[PBE+D3(BJ)] Si2GeO6 (#5) (remark: doubtful: it includes the strain energy of another functional's geometry): energy of mixing from SiO2 and GeO2 in the P3221 structure = 9.458 meV/atom